Simulation summary

According to HSE03, Mg₂BiSb₃O₁₂ (space group Cmm2) (remark: doubtful: it includes the strain energy of another functional's geometry) has a mixing energy relative to MgBi₂O₆ and MgSb₂O₆ in the P42/mnm structure of 4.265 meV per atom.